Calculated properties

amorphous indium-zinc oxide (1:1 In:Zn), O atom (bonded to 2 In and 2 Zn; 2.93 Å from the defect) at interstitial H (charge +1; as a hydroxyl; nearest metals Zn at 2.3 Å, Zn at 2.3 Å, Zn at 2.6 Å, In at 2.6 Å and In at 2.8 Å) / DFT-r2SCAN (remark: such values missed their lab check; a learned potential made the glass) / ¹⁷O quadrupolar coupling constant C_Q 2.72 MHz / electric field gradient asymmetry parameter 0.80
amorphous gallium-zinc oxide (5:1 Ga:Zn), O atom (bonded to 2 Ga and 1 Zn at 1.82 to 1.94 Å), defect-free, quenched sample 3 / DFT-r2SCAN (remark: such values missed their lab check; a learned potential made the glass) / ¹⁷O quadrupolar coupling constant C_Q 5.36 MHz / electric field gradient asymmetry parameter 0.86
amorphous multicomponent oxide with In, Ga and Zn cations in a mole ratio of 1:2:1, O atom (bonded to 1 In, 2 Ga and 1 Zn; 3.01 Å from the defect) at an O vacancy holding one H (charge -1; as H on metal; the missing O was bonded to 1 In and 2 Ga; nearest metals Ga at 1.9 Å, Ga at 1.9 Å, Zn at 3.0 Å, Ga at 3.1 Å and Ga at 3.2 Å) / LAK on r2SCAN geometries (remark: such values missed their lab check; a learned potential made the glass; it may ionize in a larger cell; metals trap two of the electrons, and in HSE06 such forms are almost never as stable as charge +1; includes a lasting rearrangement of the glass) / ¹⁷O quadrupolar coupling constant C_Q -2.33 MHz
amorphous Ga-Zn oxide (Ga:Zn = 1:1), O atom (bonded to 2 Ga and 1 Zn; 3.61 Å from the defect) at an O vacancy with one H 2.5 Å away (charge -1; as H on metal; the missing O was bonded to 1 Ga and 2 Zn; the metals nearest to the vacant site are Ga at 1.6 Å, Zn at 1.7 Å, Zn at 2.2 Å, Ga at 2.9 Å and Ga at 3.3 Å) / DFT-r2SCAN (remark: such values missed their lab check; a learned potential made the glass; metals trap two of the electrons) / ¹⁷O quadrupolar coupling constant C_Q -3.84 MHz / electric field gradient asymmetry parameter 0.83
amorphous multicomponent oxide with In, Ga and Zn cations in a mole ratio of 1:3:2, O atom (bonded to 1 In, 2 Ga and 1 Zn at 1.93 to 2.16 Å), defect-free, quenched sample 6 / DFT-r2SCAN (remark: such values missed their lab check; a learned potential made the glass) / ¹⁷O quadrupolar coupling constant C_Q -2.49 MHz / electric field gradient asymmetry parameter 0.75
amorphous gallium-zinc oxide (2:1 Ga:Zn), O atom (of a hydroxyl; neighbours Ga at 2.03 Å (which has 5 O), Ga at 2.04 Å (5 O), Zn at 2.11 Å (4 O); H at 0.975 Å; 0.97 Å from the defect) at an O vacancy holding two H (charge +2; as one H on metal and a hydroxyl; the missing O was bonded to 2 Ga and 1 Zn; nearest metals Zn at 1.7 Å, Ga at 1.8 Å, Ga at 3.1 Å, Ga at 3.3 Å and Ga at 3.3 Å) / DFT-r2SCAN (remark: such values missed their lab check; a learned potential made the glass; includes a lasting rearrangement of the glass) / ¹⁷O quadrupolar coupling constant C_Q -4.94 MHz / electric field gradient asymmetry parameter 0.51
amorphous indium-gallium oxide (2:1 In:Ga), O atom (bonded to 4 In; 2.93 Å from the defect) at interstitial H (charge +1; as a hydroxyl; nearest metals In at 2.5 Å, In at 2.6 Å, Ga at 2.6 Å, In at 3.0 Å and In at 3.3 Å) / DFT-r2SCAN (remark: such values missed their lab check; a learned potential made the glass; the sign means little, as η is near 1) / ¹⁷O quadrupolar coupling constant C_Q 2.07 MHz / electric field gradient asymmetry parameter 0.99
amorphous multicomponent oxide with In, Ga and Zn cations in a mole ratio of 3:2:1, O atom (bonded to 1 In and 3 Zn; 2.93 Å from the defect) at an O vacancy (charge 0; the missing O was bonded to 1 In, 1 Ga and 1 Zn; nearest metals Zn at 2.1 Å, In at 2.3 Å, Ga at 2.5 Å, Ga at 2.6 Å and Zn at 3.2 Å) / DFT-r2SCAN (remark: such values missed their lab check; a learned potential made the glass) / ¹⁷O quadrupolar coupling constant C_Q 2.68 MHz / electric field gradient asymmetry parameter 0.48
amorphous indium-gallium oxide (1:2 In:Ga), O atom (bonded to 1 In and 2 Ga; 3.77 Å from the defect) at interstitial H (charge +1; as a hydroxyl; nearest metals Ga at 2.3 Å, Ga at 2.7 Å, In at 2.7 Å, Ga at 2.8 Å and Ga at 2.9 Å) / DFT-r2SCAN (remark: such values missed their lab check; a learned potential made the glass; includes a lasting rearrangement of the glass) / ¹⁷O quadrupolar coupling constant C_Q 6.05 MHz / electric field gradient asymmetry parameter 0.09
amorphous InGaZnO4 of low density (5.24 g/cm³), O atom (bonded to 3 Ga; 3.45 Å from the defect) at an O vacancy holding one H (charge -1; as H on metal; the missing O was bonded to 2 In and 1 Zn; nearest metals In at 1.5 Å, In at 1.8 Å, Zn at 2.1 Å, Ga at 3.3 Å and Zn at 3.5 Å) / LAK on r2SCAN geometries (remark: such values missed their lab check; a learned potential made the glass; it may ionize in a larger cell; metals trap two of the electrons, and in HSE06 such forms are almost never as stable as charge +1; the sign means little, as η is near 1) / ¹⁷O quadrupolar coupling constant C_Q -3.45 MHz
amorphous multicomponent oxide with In, Ga and Zn cations in a mole ratio of 4:1:1, O atom (bonded to 3 In and 1 Ga; 3.12 Å from the defect) at an O vacancy with one H 2.6 Å away (charge -1; as H on metal; the missing O was bonded to 3 In and 1 Zn; the metals nearest to the vacant site are Ga at 1.7 Å, In at 1.7 Å, In at 2.5 Å, In at 2.9 Å and Zn at 3.2 Å) / LAK on r2SCAN geometries (remark: such values missed their lab check; a learned potential made the glass; metals trap two of the electrons, and in HSE06 such forms are almost never as stable as charge +1; the sign means little, as η is near 1) / ¹⁷O quadrupolar coupling constant C_Q -2.42 MHz
amorphous indium-zinc oxide (5:1 In:Zn), O atom (bonded to 2 In and 1 Zn; 3.52 Å from the defect) at an O vacancy (charge +2; the missing O was bonded to 3 In and 1 Zn; nearest metals Zn at 1.3 Å, In at 2.3 Å, In at 2.4 Å, In at 2.9 Å and Zn at 3.2 Å) / LAK on r2SCAN geometries (remark: such values missed their lab check; a learned potential made the glass; includes a lasting rearrangement of the glass) / ¹⁷O quadrupolar coupling constant C_Q -3.89 MHz
amorphous multicomponent oxide with In, Ga and Zn cations in a mole ratio of 1:4:1, O atom (bonded to 1 In, 1 Ga and 1 Zn; 2.82 Å from the defect) at an O vacancy (charge 0; the missing O was bonded to 3 Ga; nearest metals Ga at 1.4 Å, Ga at 1.7 Å, Ga at 2.4 Å, Ga at 3.5 Å and In at 3.6 Å) / LAK on r2SCAN geometries (remark: such values missed their lab check; a learned potential made the glass) / ¹⁷O quadrupolar coupling constant C_Q 5.09 MHz
amorphous multicomponent oxide with In, Ga and Zn cations in a mole ratio of 10:1:1, O atom (bonded to 3 In and 1 Ga; 3.32 Å from the defect) at an O vacancy holding one H (charge -1; as H on metal; the missing O was bonded to 4 In; nearest metals In at 1.7 Å, In at 1.9 Å, In at 2.6 Å, In at 2.6 Å and In at 4.0 Å) / LAK on r2SCAN geometries (remark: such values missed their lab check; a learned potential made the glass; it may ionize in a larger cell; metals trap two of the electrons, and in HSE06 such forms are almost never as stable as charge +1) / ¹⁷O quadrupolar coupling constant C_Q 1.24 MHz
amorphous indium-gallium oxide (1:5 In:Ga), O atom (bonded to 1 In and 2 Ga; 2.85 Å from the defect) at interstitial H (charge -1; as H on metal; nearest metals Ga at 1.6 Å, Ga at 2.9 Å, In at 3.4 Å, In at 3.4 Å and Ga at 3.5 Å) / DFT-r2SCAN (remark: such values missed their lab check; a learned potential made the glass; usually not the lowest form at this charge) / ¹⁷O quadrupolar coupling constant C_Q 5.41 MHz / electric field gradient asymmetry parameter 0.51
amorphous-phase Ga₂O₃, O atom (bonded to 3 Ga; 2.48 Å from the defect) at interstitial H (charge +1; as a hydroxyl; nearest metals Ga at 2.3 Å, Ga at 2.6 Å, Ga at 2.7 Å, Ga at 2.7 Å and Ga at 2.9 Å) / LAK on r2SCAN geometries (remark: such values missed their lab check; a learned potential made the glass) / ¹⁷O quadrupolar coupling constant C_Q 4.15 MHz
amorphous multicomponent oxide with In, Ga and Zn cations in a mole ratio of 2:1:2, O atom (bonded to 3 In; 3.00 Å from the defect) at an O vacancy holding one H (charge +1; as H on metal; the missing O was bonded to 2 In and 1 Ga; nearest metals In at 2.0 Å, Ga at 2.0 Å, In at 2.1 Å, Ga at 3.2 Å and Zn at 3.6 Å) / LAK on r2SCAN geometries (remark: such values missed their lab check; a learned potential made the glass; includes a lasting rearrangement of the glass) / ¹⁷O quadrupolar coupling constant C_Q 3.57 MHz
amorphous In-Zn oxide (In:Zn = 1:3), O atom (bonded to 2 In and 2 Zn; 3.21 Å from the defect) at an O vacancy (charge 0; the missing O was bonded to 2 In and 1 Zn; nearest metals Zn at 1.2 Å, In at 1.9 Å, In at 2.1 Å, Zn at 3.2 Å and Zn at 3.4 Å) / HSE06 on r2SCAN geometries (remark: such values missed their lab check; a learned potential made the glass) / ¹⁷O quadrupolar coupling constant C_Q -3.52 MHz
amorphous indium-gallium oxide (3:1 In:Ga), O atom (bonded to 3 In and 1 Ga at 1.85 to 2.64 Å), defect-free, quenched sample 6 / DFT-r2SCAN (remark: such values missed their lab check; a learned potential made the glass) / ¹⁷O quadrupolar coupling constant C_Q 2.99 MHz / electric field gradient asymmetry parameter 0.09
amorphous multicomponent oxide with In, Ga and Zn cations in a mole ratio of 2:3:1, O atom (bonded to 2 In, 1 Ga and 1 Zn; 2.90 Å from the defect) at an O vacancy holding one H (charge +1; as H on metal; the missing O was bonded to 2 In and 2 Ga; nearest metals In at 2.1 Å, Ga at 2.2 Å, Ga at 2.4 Å, In at 2.5 Å and Zn at 2.9 Å) / HSE06 on r2SCAN geometries (remark: such values missed their lab check; a learned potential made the glass) / ¹⁷O quadrupolar coupling constant C_Q 5.99 MHz
amorphous indium-gallium oxide (1:1 In:Ga), O atom (bonded to 1 In and 2 Ga at 1.85 to 2.25 Å), defect-free, quenched sample 6 / DFT-r2SCAN (remark: such values missed their lab check; a learned potential made the glass) / ¹⁷O quadrupolar coupling constant C_Q 5.08 MHz / electric field gradient asymmetry parameter 0.31
amorphous gallium-zinc oxide (1:2 Ga:Zn), O atom (bonded to 1 Ga and 2 Zn; 2.77 Å from the defect) at interstitial H (charge -1; as a hydroxyl; nearest metals Ga at 2.5 Å, Zn at 2.6 Å, Ga at 2.7 Å, Zn at 2.7 Å and Zn at 2.7 Å) / DFT-r2SCAN (remark: such values missed their lab check; a learned potential made the glass; metals trap two of the electrons, and in HSE06 such forms are almost never as stable as charge +1) / ¹⁷O quadrupolar coupling constant C_Q 4.04 MHz / electric field gradient asymmetry parameter 0.39
amorphous indium-zinc oxide (1:5 In:Zn), O atom (bonded to 4 Zn at 1.95 to 2.06 Å), defect-free, quenched sample 5 / HSE06 on r2SCAN geometries (remark: such values missed their lab check; a learned potential made the glass) / ¹⁷O quadrupolar coupling constant C_Q -2.94 MHz
amorphous In-Ga-Zn oxide (In:Ga:Zn = 2:1:1), O atom (bonded to 2 Ga and 1 Zn; to 2 Ga and 2 Zn without the defect; 3.10 Å from the defect) at interstitial H (charge -1; as H on metal; nearest metals In at 1.8 Å, Ga at 1.9 Å, Ga at 2.7 Å, Ga at 3.2 Å and In at 3.2 Å) / HSE06 on r2SCAN geometries (remark: such values missed their lab check; a learned potential made the glass; the structure isn't a minimum in HSE06; usually not the lowest form at this charge; includes a lasting rearrangement of the glass) / ¹⁷O quadrupolar coupling constant C_Q 5.07 MHz
amorphous multicomponent oxide with In, Ga and Zn cations in a mole ratio of 5:1:3, O atom (bonded to 4 In at 2.10 to 2.42 Å), defect-free, quenched sample 5 / HSE06 on r2SCAN geometries (remark: such values missed their lab check; a learned potential made the glass) / ¹⁷O quadrupolar coupling constant C_Q 0.93 MHz
amorphous gallium-zinc oxide (1:5 Ga:Zn), O atom (bonded to 4 Zn; 3.10 Å from the defect) at interstitial H (charge +1; as a hydroxyl; nearest metals Zn at 2.4 Å, Zn at 2.5 Å, Zn at 2.6 Å, Zn at 2.6 Å and Ga at 2.8 Å) / LAK on r2SCAN geometries (remark: such values missed their lab check; a learned potential made the glass) / ¹⁷O quadrupolar coupling constant C_Q -2.01 MHz
amorphous multicomponent oxide with In, Ga and Zn cations in a mole ratio of 1:3:6, O atom (bonded to 1 In, 1 Ga and 2 Zn; 3.15 Å from the defect) at an O vacancy holding two H (charge +2; as one H on metal and a hydroxyl; the missing O was bonded to 3 In and 1 Zn; nearest metals In at 2.2 Å, In at 2.4 Å, Zn at 2.5 Å, In at 3.1 Å and In at 3.2 Å) / DFT-r2SCAN (remark: such values missed their lab check; a learned potential made the glass) / ¹⁷O quadrupolar coupling constant C_Q -1.41 MHz / electric field gradient asymmetry parameter 0.76
amorphous multicomponent oxide with In, Ga and Zn cations in a mole ratio of 2:1:3, O atom (bonded to 1 In and 2 Ga; 2.82 Å from the defect) at an O vacancy (charge +2; the missing O was bonded to 1 Ga and 3 Zn; nearest metals Zn at 2.3 Å, Zn at 2.4 Å, Zn at 2.6 Å, Ga at 3.0 Å and Zn at 3.4 Å) / DFT-r2SCAN (remark: such values missed their lab check; a learned potential made the glass) / ¹⁷O quadrupolar coupling constant C_Q 5.11 MHz / electric field gradient asymmetry parameter 0.41
amorphous multicomponent oxide with In, Ga and Zn cations in a mole ratio of 1:1:2, O atom (bonded to 2 Ga and 1 Zn; 3.95 Å from the defect) at an O vacancy holding one H (charge +1; as H on metal; the missing O was bonded to 2 Ga and 1 Zn; nearest metals Ga at 1.7 Å, Zn at 2.1 Å, Ga at 2.4 Å, Zn at 3.5 Å and Zn at 3.6 Å) / DFT-r2SCAN (remark: such values missed their lab check; a learned potential made the glass) / ¹⁷O quadrupolar coupling constant C_Q 5.73 MHz / electric field gradient asymmetry parameter 0.27
amorphous multicomponent oxide with In, Ga and Zn cations in a mole ratio of 3:1:1, O atom (bonded to 1 In, 1 Ga and 1 Zn at 1.89 to 2.01 Å), defect-free, quenched sample 5 / HSE06 on r2SCAN geometries (remark: such values missed their lab check; a learned potential made the glass) / ¹⁷O quadrupolar coupling constant C_Q -5.46 MHz
amorphous multicomponent oxide with In, Ga and Zn cations in a mole ratio of 5:1:6, O atom (bonded to 1 In and 3 Zn at 2.01 to 2.21 Å), defect-free, quenched sample 7 / DFT-r2SCAN (remark: such values missed their lab check; a learned potential made the glass) / ¹⁷O quadrupolar coupling constant C_Q -1.92 MHz / electric field gradient asymmetry parameter 0.80